Calculated properties

With DFT (r2SCAN), we obtain for tetragonal Be2PoTe (#115) a crystallographic density D_x of 6.16 g/cm³, a formation energy with respect to competing phases of 5 meV/atom and a cohesive energy per atom of 3.30 eV atom⁻¹.
With DFT (r2SCAN), we obtain for the neutral point defect V_O in 2H delafossite AgAlO2 (oxygen chemical potential at its upper limit) a formation energy E_f of 5.04 eV.
Calculations on triclinic Sr6LaCuNi4Te4O24 (#2) with r2SCAN+U yield a net magnetization of 0.00 Bohr magnetons per atom.
With DFT (r2SCAN), we obtain for ZnF2 (Pnma) a heat of formation of -2.55 eV atom⁻¹. As measured, ZnF2 (P42/mnm) has a formation enthalpy of -764.4 kJ/mol (298 K, fluorine bomb calorimetry).
Calculations on a (13-1)-oriented monoclinic Au5Al6O12 surface (#10) with DFT (r2SCAN) yield a specific surface energy of 1.01 J m⁻².
Calculations on tetragonal Hg5Cd5Te2Se2S6 (#82) with r2SCAN+rVV10 yield a K_0 of 53 GPa.
Calculations on tetragonal Sr3Cu2O6 (#139) with DFT (r2SCAN) yield a computed energy gap of 0.00 eV.
With DFT (r2SCAN), we obtain for hexagonal Dy3Os4Zn5Al7 (#194) a heat of formation of -0.43 eV atom⁻¹.
Calculations on triclinic La7Cu8GaO16 (#2) with r2SCANh yield a heat of formation of -2.38 eV atom⁻¹.
With r2SCAN+rVV10, we obtain for RbY3Te8 (P21/c) a K_0 of 35 GPa.
Calculations on tetragonal Rb4CrSe4 (#137) with r2SCAN+rVV10 yield a V/N of 35.3 Å3/atom.
Calculations on tetragonal CuIn2AsSe2 (#119) with hybrid DFT (HSE06) yield a computed energy gap of 0.52 eV.
With DFT (r2SCAN), we obtain for a (111)-oriented spinel CuZr2S4 surface a specific surface energy of 0.77 J m⁻².
With r2SCAN+rVV10, we obtain for the (100) surface of Ba2Ac2GeSe2S (Pmma) a vacuum work function of 2.79 eV.
Calculations on tetragonal CuGaSi2As4 (#121) with DFT (r2SCAN) yield a V/N of 21.1 Å3/atom.
With DFT (r2SCAN), we obtain for monoclinic Y2Zr2N3 (#12) a crystallographic density D_x of 6.16 g/cm³, a formation energy with respect to competing phases of 42 meV/atom, a cohesive energy per atom of 6.53 eV atom⁻¹ and a D(E_F) of 0.33 per eV per atom.
With r2SCAN+U+rVV10, we obtain for orthorhombic CuReO4 (#62) a crystallographic density D_x of 6.35 g/cm³ and a formation energy with respect to competing phases of 26 meV/atom. Experiment gives CuReO4 (phase not stated) a density of 5.7 g/cm³.
With DFT (r2SCAN), we obtain for tetragonal TiSnTe (#129) a G of 53 GPa and an elastic modulus of 131 GPa.
Calculations on the point defect B_C in trigonal C8H (#164) with the study of a defect (r2SCAN+rVV10, against HSE06's band edges) yield an E_form (mid-gap Fermi level, growth conditions favoring the defect) of -0.09 eV.
With DFT (r2SCAN), we obtain for Cs2Rb2(BF4)2Te (R-3m) a V/N of 27.8 Å3/atom.
Calculations on rhombohedral CuRuO2 (#166) with DFT (LDA) yield a net magnetization of 0.00 Bohr magnetons per atom.
With B3LYP, we obtain for triclinic Ba15PbThSn15O48 (#1) a crystallographic density D_x of 7.08 g/cm³.
With DFT (r2SCAN), we obtain for trigonal TiTa6V12WS38 (#143) a heat of formation of -1.13 eV atom⁻¹.
With DFT (r2SCAN), we obtain for orthorhombic Cu7Ag (#47) a net magnetization of 0.00 Bohr magnetons per atom.
Calculations on a (0001)-oriented hexagonal Pt2Ge surface (#194) with DFT (r2SCAN) yield a specific surface energy of 1.19 J m⁻².
With DFT (r2SCAN), we obtain for tetragonal NiIrSi4 (#123) a crystallographic density D_x of 7.12 g/cm³, a formation energy with respect to competing phases of 4 meV/atom, a cohesive energy per atom of 5.54 eV atom⁻¹ and a D(E_F) of 0.16 per eV per atom.
With DFT (r2SCAN), we obtain for triclinic LiScZr11O23 (#1) a heat of formation of -3.59 eV atom⁻¹.
With r2SCAN+rVV10, we obtain for LiSnN (P63mc) a V/N of 14.9 Å3/atom.
With r2SCAN+rVV10, we obtain for a (120)-oriented orthorhombic NaTaN2 surface (#33) a valence band maximum below the vacuum level of 4.46 eV.
Calculations on tetragonal TaNi (#129) (compare: mixture) with PBEsol against the same mixture relaxed again yield an energy above the competing phase assemblage at the GGA-PBEsol level of 50 meV/atom.
Calculations on a (110)-oriented orthorhombic ordered In0.5Al0.5Cl2 surface (#19) with DFT (r2SCAN) (remark: perhaps lowered by a distortion) yield a specific surface energy of 0.07 J m⁻².
Calculations on a (010)-oriented orthorhombic V3NiO surface (#63) (ISPIN = 1) with DFT (r2SCAN) yield a vacuum work function of 4.17 eV.